crystal, space group, case, functional, remark, result
ordered CuIn0.5Al0.5S2, I-4, ε_biax = -1% in the (001) plane, DFT (PBE), -, "energy relative to the unstrained cell 1.082 meV/atom; mean in-plane stress, positive in tension -0.799 GPa"
Ta2In3, P4/m, -, PET-OMat-S (machine-learned potential), -, bulk modulus 104 GPa
V2Sb3O8, C2/c, -, DFT (r2SCAN), -, magnetic moment 0.2 μB per atom
BiSbSeTe2, -, "2D slab, both in-plane lattice constants changed by +0.5%", PET-OMat-S (machine-learned potential), -, "energy relative to the unstrained cell 0.331 meV/atom; mean in-plane stress, positive in tension 0.327 N/m"
rocksalt barium sulphide, -, ε_biax = +1% in the (001) plane, DFT (PBEsol), -, "hole mass (harmonic mean over directions) 0.525 m_e; energy relative to the unstrained cell 2.146 meV/atom; mean in-plane stress, positive in tension 1.083 GPa"
SnTa2CGe2, I-4m2, -, DFT (PBE), -, density of states within about 0.2 eV of the Fermi level 0.608 states/eV per atom
zinc tin trioxide, Cm, -, rigid-ion Morse (force field), without LO-TO splitting, highest zone-center phonon 828 cm⁻¹
ordered Hf0.25Zr0.75O2, Pmm2, under uniaxial strain of +1% in the [010] direction, DFT (PBEsol), -, lattice constant a 3.558 Å; lattice constant b 7.226 Å; lattice constant c 5.161 Å; density 7.261 g/cm³; mean distance to the nearest neighbour 2.070 Å; shortest distance from Hf to its first shell of neighbours 2.058 Å
SrAu2As2, P4/nmm, -, SCAN, doubtful: it includes the strain energy of another functional's geometry, formation energy -0.6 eV per atom
ordered Hf0.5Zr0.5SSe, -, "2D slab, both in-plane lattice constants changed by +1%", DFT (PBE), without LO-TO splitting, highest zone-center phonon 294 cm⁻¹
HfGeO4, P-4m2, on the lattice of HfSnO4, RPBE, -, calculated smallest direct gap 0.399 eV
Al3As2Sb, I-4m2, under uniaxial strain of +1.5% in the [001] direction, PBE+D3(BJ), -, hole mass (harmonic mean over directions) 0.209 m_e